DFT results

Zn2AuAlS4 (I-42m); r2SCAN+rVV10; density ρ: 5.03 g/cc; signed distance to the hull of all other phases (positive above): 77 meV/atom; E_coh: 3.72 eV/atom